Within HSE06-D3(BJ)//r²SCAN+rVV10, the reaction ZrH3* + F* + SiH4(g) → ZrH4* + SiH3F(g) at a top Zr atom (originally bonded to 6 F; already out on the surface, 6.4 Å from its lattice site) on fluorinated monoclinic ZrO2(-111), with 18.0 F per nm² (in a rebuilt form of the surface, 1.33 nm² cell) (remark: not checked against measurements; includes a rearrangement of the surface; the surface has many rebuilt forms, and lower ones may exist; the surface is metastable, as it has a lower form) is found to have a reaction energy of the ligand's uptake of 0.91 eV.

Ni on Hf's site in HfSiO4 in I41/amd (charge -2, spin 1, about C2v symmetry, nucleus: Ni with 6 O at 2.07 to 2.20 Å, part of the defect and with the most spin) was studied in r²SCAN on HSE06 geometries, where its net spin on the atom (in its Voronoi cell) equals 1.760 electrons.

Within r²SCAN+rVV10, the band of the bend of CH bonded to two C and Ru (mixed with the C-C stretch of CH bonded to two C and Ru; the 3rd highest in wavenumber of 5 such; 2 modes per cell) at the reacting site before the step O-Ru(C5H5)* + H2O + H2O → O-Ru(OH)* + CpH + H2O (earlier: RuCp2 binds at O-H and loses Cp as CpH) on (101) surface of α-cristobalite SiO2 with 4.9 Q³ silanols/nm² (1.6 nm² surface cell) is found to have a share of the named motion in the band of 79 %.

Within r²SCAN+rVV10, a free-standing (010) film of 6 cation layers cut from polar orthorhombic (Pca21) ZrO2 (polar axis c, with 2 HF taken up on each face per 27 Å² cell) (remark: not checked against measurements) is found to have a polar displacement in the film's middle as a share of the bulk's (along the bulk's direction) of 109 % and a polar displacement of the cations relative to the anions in the film's middle (in-plane magnitude) of 0.316 Å.

near-interfacial H_i defect in an a-Al2O3/a-Si3N4 stack (d = 3.8 Å from interface 2 into a-Si3N4, bonding: 1 N (q = +1), 1 Si (q = -1)) was studied in r²SCAN (remark: one site in one model; its rebonding leaves an atom further out short of a bond; the H stays a proton, with its electrons on the stack's own atoms; not converged with the cell's size; its depth differs with its charge; the same calculation in HSE06 missed its lab check), where its effective correlation energy U (charge 0) equals -2.34 eV.

A Ga atom (bonded to 4 O; 3.67 Å from the defect) at an O vacancy (charge +2; the missing O was bonded to 3 In and 1 Ga; nearest metals In at 2.1 Å, Ga at 2.4 Å, In at 2.5 Å, In at 2.7 Å and Ga at 3.3 Å) in amorphous oxide of In and Ga in the atomic ratio 3:1 was studied in r²SCAN (remark: such values missed their lab check; a learned potential made the glass), where its quadrupole coupling C_Q of ⁷¹Ga equals -23.6 MHz and its field-gradient asymmetry η equals 0.88.

Within RPBE at r²SCAN's lattice, a defect pair of a Na substitutional on Cd and a Cl substitutional on Te (Na_Cd–Cl_Te) in CdTe (defect charge 0, point group C3v) (remark: the cell may be too small) is found to have a bond length Cl-Na (at the defect, 64-site cell, one k-point) of 2.656 Å.

Within rev-vdW-DF2, CHC(CH)O adsorbed on the Al/Ru-terminated RuAl(110) surface (remark: this method missed its lab check) is found to have a formation energy (against CH4(g), H2O(g) and H2(g)) of 3.62 eV.